First-principles data

Crystal; System; Functional; Remark; Result
Gd in place of Hf at the 180° domain wall on (110) in polar orthorhombic (Pca21) Hf0.5Zr0.5O2; with the tetragonal pattern reversed and the polar layers in register, cations ordered in planes that alternate along c, charge -1, defect at (0.5, 0.5, 0) of the non-polar parent's cell, one defect per 74 Å² of wall; PBEsol on r²SCAN+rVV10 geometries; "not checked against measurements; uncorrected for its images' field, which can attract the wall"; "binding energy to the wall (positive if they attract) 0.142 eV; size of its energy difference between the two domains 0.000 eV"
bare α-Al2O3(0001); "etch step (*Br)2(*O)3AlBr → the surface without it + AlBr3(g) (AlBr3 leaving; once the site has reacted with 3 HBr), 1.37 nm² cell"; RPBE//r²SCAN+rVV10; "not checked against measurements; other bonds change too"; reaction energy (to the separated products) 4.17 eV
amorphous Ga-Zn mixed oxide with a molar Ga-to-Zn ratio of 1:1; "Ga atom (neighbours O at 1.83, 1.85, 1.85 and 1.86 Å; nearest metal Zn at 3.05 Å; 4.88 Å from the defect) at an O vacancy (charge +1; the missing O was bonded to 3 Ga; nearest metals Ga at 1.8 Å, Ga at 2.0 Å, Ga at 2.1 Å, Zn at 3.3 Å and Zn at 3.6 Å)"; DFT (r2SCAN); "a learned potential made the glass; this form is never the stable one in HSE06"; "net s spin on the atom (in its PAW sphere) 0.003 electrons; net p spin on the atom (in its PAW sphere) 0.003 electrons; net d spin on the atom (in its PAW sphere) 0.002 electrons"
C vacancy with 3 N in place of 3 Si beside it near the interface of SiO2 on the polar faces of 4H-SiC; Si-face (0001) 4H-SiC under study at interface 1 with SiO2, defect depth 3.8 Å in the 4H-SiC; hybrid DFT (HSE06); one site in one model; "net spin moment (charge state -2) 1 μB; largest Hirshfeld spin of one atom, on C (charge state -2) 0.60 μB"
reaction Mo(NH3)(Cp)* → Mo(NH2)(Cp)* + H* on Mo/N-terminated β-Mo2N(001); -; r²SCAN+rVV10//rev-vdW-DF2; the same calculation in rev-vdW-DF2 missed its lab check; activation barrier from the adsorbed reactant 0.17 eV
lutetium-doped zinc blende GaN, 4.17 at.% on the cation sublattice; zero external stress, random alloy modelled by one Ga46Lu2N48 SQS; r²SCAN+rVV10; -; "effective coordination number of Ga 4.0; mean bond length of Ga 1.948 Å; effective coordination number of Lu 4.0; mean bond length of Lu 2.135 Å; effective coordination number of N 4.0; mean bond length of N 1.952 Å"
MgZn2-type LuOs2; -; RPBE; not checked against measurements; "product ρλ of resistivity and mean free path (constant mean free path, along a) 16.4 ×10⁻¹⁶ Ω m²; product ρλ of resistivity and mean free path (constant mean free path, along c) 6.35 ×10⁻¹⁶ Ω m²; product ρλ of resistivity and mean free path (constant mean free path, averaged over directions) 10.7 ×10⁻¹⁶ Ω m²"
neutral V atom interacting with a neutral Zn atom in vacuum; zero of energy at infinitely separated atoms, lowest electronic state obtained; scalar-relativistic LDA; not checked against measurements; "interaction energy (2 Å apart) 0.300 eV; interaction energy (2.2 Å apart) -0.446 eV; interaction energy (2.4 Å apart) -0.751 eV"
neutral S atom interacting with a neutral Fe atom in vacuum; collision: head-on, energy: CM frame, electronic state: lowest found; scalar-relativistic Hartree-Fock; not checked against measurements; "distance of closest approach (at 1 eV) 1.759 Å; distance of closest approach (at 3 eV) 1.635 Å; distance of closest approach (at 10 eV) 1.426 Å; distance of closest approach (at 30 eV) 1.178 Å; distance of closest approach (at 100 eV) 0.900 Å; distance of closest approach (at 300 eV) 0.690 Å"
gas-phase reaction CH2ICHO → CH2CHO + I; -; ωB97M(2)//PBE0-D3(BJ); -; reaction enthalpy at 298 K 200.2 kJ/mol
a-In–Ga–Zn–O with cation ratio In:Ga:Zn = 5:1:6; Zn atom (bonded to 4 O at 1.92 to 2.10 Å), quenched structure 4, no defects; r²SCAN with semicore states; "such values missed their lab check; a learned potential made the glass"; quadrupole coupling C_Q of ⁶⁷Zn 26.8 MHz
sinoite (Si2N2O); vacant Si site, total spin moment of 1 μB in the -3 charge state and 0 μB in the -4 charge state; HISS; "an unsure charge correction; such values missed their lab check"; "relaxation energy (charge -3, from the geometry of charge -4) 1.04 eV; Huang Rhys factor (charge -3, from the geometry of charge -4) 17; effective phonon energy (charge -3, along the -3/-4 configuration coordinate) 52 meV; relaxation energy (charge -4, from the geometry of charge -3) 1.12 eV; Huang Rhys factor (charge -4, from the geometry of charge -3) 18; effective phonon energy (charge -4, along the -3/-4 configuration coordinate) 55 meV"
a free-standing (001) film of 10 cation layers cut from rutile (P42/mnm) TiO2; 2×2 cell, with 4 NH3 taken up on each face per 84 Å² cell; r²SCAN+rVV10; -; energy change from the bare film (per NH3 taken up, negative if favorable) -1.244 eV
amorphous InGaZnO4 cooled from the melt at 3 K/ps; "O atom (bonded to 1 In and 2 Ga; 2.84 Å from the defect) at an O vacancy (charge +2; the missing O was bonded to 2 In, 1 Ga and 1 Zn; nearest metals In at 2.0 Å, Zn at 2.1 Å, Ga at 2.3 Å, In at 2.8 Å and In at 2.8 Å)"; DFT (r2SCAN); "such values missed their lab check; a learned potential made the glass; includes a lasting rearrangement of the glass"; "quadrupole coupling C_Q of ¹⁷O 5.92 MHz; field-gradient asymmetry η 0.20"
gaseous CrI3; name: chromium triiodide; B2GP-PLYP-D3(BJ)//ωB97X-D3(BJ); "not checked against measurements; includes a large, rough spin-orbit shift; spin-contaminated"; vertical ionization energy 9.01 eV
Sb4 cluster adsorbed on clean AlN(10-10); energetically preferred 3D or upright adsorption geometry; r²SCAN+rVV10; -; "shortest Sb-Sb distance within the cluster 2.82 Å; shortest distance to a surface N atom 2.11 Å; net Bader charge on the cluster -0.19 e; net Hirshfeld spin moment on the cluster 0.0 μB; adhesion energy against the free cluster frozen in this shape (positive if bound) 3.79 eV"